{"compound": "Ti", "space_group": "P63/mmc", "system": "free-standing 1.11 nm thick (10-11) film, 10 atomic layers, both faces Ti-terminated and cut 0.37 Å above the next layer, 300 K, current along [11-2-3]", "method": "RPBE on rescaled r2SCAN geometries", "remark": "not checked against measurements; functionals differ widely on its moments", "Sharvin conductance per width G_Sh/W at a Fermi-level offset of -0.2 eV [G₀/nm]": 4.27, "Sharvin conductance per width G_Sh/W at a Fermi-level offset of -0.1 eV [G₀/nm]": 4.05, "Sharvin conductance per width G_Sh/W at a Fermi-level offset of +0.1 eV [G₀/nm]": 4.40, "Sharvin conductance per width G_Sh/W at a Fermi-level offset of +0.2 eV [G₀/nm]": 4.24}
{"compound": "Pt-Al compound PtAl2", "space_group": "No. 225", "system": "unsupported 1.46-nm-thick nanosheet with (110) faces, made, 7-atomic-layer film with current flowing along [001] at 300 K", "method": "PBEsol on rescaled r2SCAN geometries", "remark": "not checked against measurements", "Sharvin conductance per width G_Sh/W at a Fermi-level offset of -0.2 eV [G₀/nm]": 13.7, "Sharvin conductance per width G_Sh/W at a Fermi-level offset of -0.1 eV [G₀/nm]": 13.6, "Sharvin conductance per width G_Sh/W at a Fermi-level offset of +0.1 eV [G₀/nm]": 13.2, "Sharvin conductance per width G_Sh/W at a Fermi-level offset of +0.2 eV [G₀/nm]": 13.1}
{"compound": "TaN (tantalum nitride)", "space_group": "No. 225", "system": "unsupported 2.92-nm-thick nanosheet with (111) faces, made, conduction along [1-21] at 300 K, 23 layers of atoms, each face ending in tantalum", "method": "RPBE on rescaled r2SCAN geometries", "remark": "not checked against measurements", "ballistic Landauer conductance per width [G₀/nm]": 34.4, "G_ballistic/A [×10¹⁵ S/m²]": 0.904, "area-normalized ballistic conductance relative to bulk": 0.557, "(σ/τ)/(σ/τ)_bulk at equal constant τ": 0.386}
{"compound": "Os-Al compound OsAl", "space_group": "No. 221", "system": "unsupported 0.21-nm-thick nanosheet with (110) faces, made, 1 monolayer, 300 K, transport along [1-10]", "method": "PBEsol on rescaled r2SCAN geometries", "remark": "not checked against measurements; the relaxation wasn't fully converged", "Sharvin conductance per width G_Sh/W at a Fermi-level offset of -0.2 eV [G₀/nm]": 5.23, "Sharvin conductance per width G_Sh/W at a Fermi-level offset of -0.1 eV [G₀/nm]": 5.19, "Sharvin conductance per width G_Sh/W at a Fermi-level offset of +0.1 eV [G₀/nm]": 4.80, "Sharvin conductance per width G_Sh/W at a Fermi-level offset of +0.2 eV [G₀/nm]": 4.47}